Calculated properties

[HISS] C (Fd-3m), O on C's site next to a vacancy of C, net spin 1 μB at charge +1 and 2 μB at charge 0 (remark: may be a broken-symmetry spin state; such values missed their lab check): emission FWHM at 0 K for electron capture in charge state +1 = 0.23 eV, PL FWHM (0 K, hole capture, initial charge 0) = 0.26 eV
[LAK on r2SCAN geometries] heavily arsenic-doped β-Ga2O3 (C2/m) with dopants occupying 4.17% of the gallium sites (1.6×10²¹ atoms/cm³), ordered array of neutral impurities, 6 nearest-neighbor O, pure host's r2SCAN lattice, local symmetry Cs, spin-orbit coupling neglected (remark: not checked against measurements; another form is close in energy, and other methods may prefer it): calculated average energy of the As s in-gap band measured from the valence-band maximum = 1.83 eV, calculated minimum energy of the As s in-gap band above the VBM = 1.63 eV, calculated As s gap-band top above the valence-band top = 1.93 eV, As s gap-state filling = 100 %, As-projected weight of the As s-derived gap state = 29 %
[DFT-r2SCAN] amorphous Ga-Zn oxide (Ga:Zn = 1:2), Ga atom (neighbours O at 1.79, 1.80, 1.85 and 1.87 Å; nearest metal Zn at 3.21 Å; 2.52 Å from the defect) at interstitial H (charge +1; as a hydroxyl; nearest metals Zn at 2.5 Å, Ga at 2.5 Å, Zn at 2.6 Å, Zn at 2.9 Å and Zn at 3.1 Å) (remark: not checked against measurements; a learned potential made the glass; without the cell's charged background, about 0.2 eV higher per unit of positive charge; with the core hole its sign may differ): initial-state ΔBE(Ga 1s) vs. the Ga mean in the defect-free film = 0.05 eV, initial-state contribution to the Ga 1s binding energy shift, referenced to the same atom with no defect present = 0.72 eV
[HSE06//r2SCAN+rVV10] a single Mg adatom on Si(100)-(2×1), with one Cl on each dimer atom (remark: the same calculation in r2SCAN+rVV10 missed its lab check on barriers; the adatom is metastable, as it's lower once it enters or rearranges the surface; it may sink or react before it hops; may depend on the cell and k-mesh): lowest hopping diffusion barrier = 0.738 eV
[rev-vdW-DF2] atomic H on the TiN(100) surface, 1.4 H/nm², most stable site (remark: this method missed its lab check on pure metals; run without spin, though it may be magnetic): E_ads(H) vs. ½ H2(g) (exothermic if < 0) = 0.32 eV
[optB86b-vdW on r2SCAN geometries] scandium trialuminide (Pm-3m, no. 221), Sb at the Al position, element-rich limits at μi = μi(pure element) or where a vacancy formation energy reaches zero, other compounds neglected (remark: not checked against measurements): Sb impurity formation energy in the Al-rich limit, referenced to bulk Sb = 0.86 eV, Sb impurity formation energy in the Sc-rich limit, referenced to bulk Sb = 0.22 eV
[harmonic transition-state theory on r2SCAN+rVV10//rev-vdW-DF2] CCO* → CO* + C* on Rh(100) (remark: the same calculation in rev-vdW-DF2 missed its lab check on barriers): log10 kf(200 °C) in s⁻¹ = 9.1, log10 kf(300 °C) in s⁻¹ = 9.7, log10 kf(400 °C) in s⁻¹ = 10.1, log10 of the reverse rate coefficient in s⁻¹ per surface site at 300 °C, for unit coverages of the reacting species = -1.6
[ωB97M-V//ωB97X-D3(BJ)] gaseous Sc(OiPr)2, name: diisopropoxoscandium (remark: not checked against measurements): adiabatic ionization energy = 5.52 eV
[DFT-r2SCAN] interstitial H atom in the vicinity of the a-Al2O3/a-InGaZnO4 interface, depth of 5.2 Å in amorphous Al2O3 from interface 2, 1 O neighbor(s) in charge state +1, 1 Al neighbor(s) in charge state -1 (remark: one site in one model; one charge is only metastable; its depth differs with its charge; the same calculation in HSE06 missed its lab check): (+1/-1) charge transition level above the VBM of amorphous InGaZnO4 = 2.82 eV
[r2SCAN+rVV10] Ta(NMe2)5 adsorbed on bare NiSi(010), in the setting Pnma, whose b is the shortest axis, associative (non-dissociative) adsorption at 0.44 nm⁻² (remark: not checked against measurements; the thin slab distorts; the surface is metastable, as it has a lower form; at best metastable, as a reacted form is lower in r2SCAN+rVV10): binding energy to the surface (negative if bound) = -1.58 eV
[r2SCAN+rVV10] bare (111)-oriented copper surface, C atom (bonded to 3 H and N; one of 6 alike) of intact adsorbed Sb(NMe2)3, coverage = 1.14/nm2: length of the shortest carbon–hydrogen bond = 1.09 angstrom, longest C-H bond distance = 1.10 angstrom, d_C-N = 1.46 angstrom, height above the topmost non-hydrogen atom of the adsorbate-free surface = 2.8 angstrom
[r2SCAN-D4//ωB97X-D3(BJ)] gas-phase ion-pair formation e⁻ + Cr(CO)4(NCMe) → Cr(CO)3(NCMe)⁻ + CO⁺ + e⁻, NCMe: acetonitrile (remark: not checked against measurements): thermodynamic energy threshold E_thr at 0 K = 13.42 eV